r2SCAN meta-GGA gives MgSi5 (space group No. 11) a heat of formation of 0.0 eV atom⁻¹.

r²SCAN+rVV10 gives CrMn2SbS6 (space group No. 8) a heat of formation of -0.8 eV atom⁻¹.